[r²SCAN] Ni₂BaGe₂ (I4/mmm): bare Drude plasma energy = 4.60 eV, smallest principal value of unscreened ħω_p = 3.29 eV, lowest plasmon excitation energy = 12.17 eV, plasmonic figure of merit −ε′/ε″ at 633 nm = 0.54, solar absorptivity of the opaque material = 46 %, fraction of daylight transmitted by a 10-nm-thick film = 47 %
[r²SCAN] YIrIn4 (Pmma): atomic volume = 22.6 Å3/atom
[r²SCAN] Zn₅ZrSc₂ (I4/mmm): L* = 77, a* (CIELAB colour) = 1, CIELAB yellow-blue coordinate b* = 3, C*ab = 3
[r²SCAN] MnTi₄ (I4/m): avg. Im ε_inter for λ from 800 to 2500 nm = 36
[r²SCAN] Ga₃Co₄Ti (I4/mmm) (remark: metallic, and in good metals electrons carry most of the heat): Pugh's ratio B/G = 1.76, vl = 6.05 km/s, transverse sound velocity = 3.44 km/s, average elastic wave velocity vm = 3.82 km/s, Debye temperature (ΘD) = 497 K, minimum lattice contribution to the thermal conductivity = 1.4 W m⁻¹ K⁻¹
[r²SCAN+rVV10] C₁₃H₉ClO₂ (P1̄): calculated Eg (direct) = 3.63 eV
[r²SCAN+rVV10] PtLa₂As (Cmcm): bare Drude plasma energy = 3.39 eV, smallest principal value of unscreened ħω_p = 1.31 eV, lowest plasmon excitation energy = 11.37 eV, solar absorptivity of the opaque material = 57 %, fraction of daylight transmitted by a 10-nm-thick film = 31 %, width of the hyperbolic frequency range = 0.33 eV
[r²SCAN] Ca₁₂Ba (I4/mmm): number of electrons in occupied 5p states per Ba atom = 6.0, EF-referenced center of mass of the occupied Ba 5p partial DOS = -14.82 eV
[r²SCAN] IrRhZr₂ (Cmcm): avg. Im ε_inter for λ from 800 to 2500 nm = 34
[r²SCAN] barium fluorozirconate (BaZrF₆) (R3̄): calculated band gap = 7.42 eV
[r²SCAN+rVV10] MnBiSe₂Br (Pnma): electron effective mass for density of states calculations = 0.55 m_e, NC (300 K) = 1e+19 per cm³, ΔE to next CB (same spin) = 0.00 eV, hole effective mass mp* = 1.7 m_e, hole DOS effective mass = 2.6 m_e, Nv at 300 K = 1.1e+20 per cm³
[r²SCAN+rVV10] PtCo₂Te₆ (P3̄1m): L* = 79, a* (CIELAB colour) = -4, CIELAB yellow-blue coordinate b* = 2, C*ab = 4